DFT results

| Compound | Space group | Case | Method | Remark | Result |
|---|---|---|---|---|---|
| FrAgS | Cmcm | neutral Vac_Fr, 24-atom supercell | GAM | doubtful: the moment doesn't fit the electron count, so bands are partly filled on this k-mesh | net magnetic moment of the simulation cell (spin only) 0.777 μ_B; largest on-site spin moment 0.067 μ_B |
| V₆RhNi | Pm3̄ | - | MS-B86bl | - | atomic volume 13.0 Å3/atom |